Simulation summary

With r2SCAN+rVV10, we obtain for the reaction Ti(NMe2)4 → Ti(NMe2)3* + NMe2* (dissociative adsorption) on bare AlN(10-10) (0.93 nm² cell) (remark: crowded by its periodic images) a d(Ti–N) at the TS (bond formed) of 3.37 Å, a d(N–Al) at the TS (bond formed) of 2.58 Å, a TS bond length of the Ti–N bond that is cleaved of 1.99 Å and a lower bound on the imaginary frequency of the transition state of 136 1/cm.